Calculated properties

- wurtzite aluminum nitride in P6_3mc, Li(Al)–V(N), charge -2, spin 1/2, about Cs symmetry, nucleus: N with 4 Al at 1.88 to 1.90 Å, 1.9 Å from the atom with the most spin: hybrid DFT (HSE06) (remark: the sign means little, as η is near 1) ¹⁴N nuclear quadrupole coupling constant 0.10 MHz, EFG asymmetry parameter η 0.99
- c-boron nitride, Mg(B)–Mg(B), charge -1, spin 1/2, about C2v symmetry, nucleus: N with 4 B at 1.54 to 1.58 Å, 2.37 Å from the atom with the most spin, mean of 4 alike: r2SCAN on HSE06 geometries ¹⁴N nuclear quadrupole coupling constant 0.42 MHz, spin density integrated over the atom's Voronoi cell 0.035 electrons